Simulation summary

According to r2SCAN, zinc sulfide (ZnS) in F-43m (stretched along [110], otherwise unconstrained) has a transverse strain along [001] at 30% tensile strain of -22.2 % and a transverse strain along [001] at 32.5% tensile strain of -24.0 %.

At the PBEsol on r²SCAN geometries level, vanadium diffusion by exchange with a vacancy in Al3Ni2 in P-3m1 (Ni-site substitutional–vacancy pair, vacancy also on the Ni site) (remark: not checked against measurements) shows an E_b(solute–vacancy), with E_b > 0 for attraction of 0.86 eV.

At the optB88-vdW on rev-vdW-DF2 geometries level, an ordered monolayer of the phosphonic acid C11H25O4P (R-PO(OH)2 → RPO3H* + ½ H2, R = 11-hydroxyundecyl) on clean Ni(111) (4.81 molecules/nm², 1 per cell) (remark: this kind of calculation missed its lab check; such changes were mostly too negative; noisy by about 0.05 eV) shows a ΔWF upon coating of -0.63 eV.

At the optB88-vdW//rev-vdW-DF2 level, SiH3Cl* → SiH2Cl* + H* on the Si-terminated CoSi2(111) surface with 6.3 CH2CHCH2/nm² preadsorbed (lateral cell area: 1.12 nm²) (remark: the same calculation in rev-vdW-DF2 missed its lab check on clean surfaces' barriers; the surface itself rearranges; the layer rearranges into a higher form than its reference, and a lower one may exist; the barrier may be too high, as the path starts above the reactants' lowest state; the search may have missed a lower arrangement of the layer; a lower path may have been missed; DFT didn't follow the whole path) shows a reverse reaction barrier with respect to separately adsorbed products of 1.54 eV.

According to r2SCAN, Pt migration by the interstitial mechanism in wurtzite BeO in P63mc (path: the lowest for long-range travel within one plane, charge 0) (remark: a rival form or path lies close; it may have changed its form; not checked against measurements) has an E_m at -2% biaxial (001) in-plane strain of 1.022 eV.

According to r²SCAN+rVV10, sphalerite-type ZnS with Ca occupying 25% of the cation sublattice (zero stress, one Zn36Ca12S48 special quasirandom structure (SQS)) has a V per cation of 42.82 Å³.

According to RPBE//rev-vdW-DF2, the reaction Al(CH3CH(CH2)CH3)3F* + ZrF3* → Al(CH3CH(CH2)CH3)2F* + Zr(CH3CH(CH2)CH3)F3* on Al-terminated D023-ZrAl3(110) (remark: this method puts whole depositions too far uphill) has a ΔE of reaction with adsorbates at infinite separation of -0.41 eV.

According to LAK on r²SCAN geometries, an O atom (bonded to 1 In and 2 Ga; 2.48 Å from the defect) at an O vacancy with two H 3.5 and 4.1 Å away (charge 0; as two H on metals; the missing O was bonded to 1 In and 2 Ga; the metals nearest to the vacant site are Ga at 2.0 Å, In at 2.0 Å, Ga at 2.3 Å, In at 3.0 Å and In at 3.5 Å) in amorphous In-Ga oxide (In:Ga = 1:2) (remark: such values missed their lab check; a learned potential made the glass) has a ¹⁷O quadrupole coupling C_Q (eQV_zz/h) of 4.82 MHz.